Simulation summary

Cd2SiO4 (space group Pbam) | DFT (PBE) | volume: 11 Å3/atom
InGa$_2$Al$_3$P$_6$ (space group Cm) | DFT (PBEsol) | volume: 21 Å3/atom
Sr$_2$Cu$_3$O$_5$ (space group Immm) | DFT (PBEsol) | volume: 12 Å3/atom
LiCuIn$_2$F$_8$ (space group C2/m) | PET-MAD-S 1.6 (machine-learned potential) (remark: doubtful) | volume: 13 Å3/atom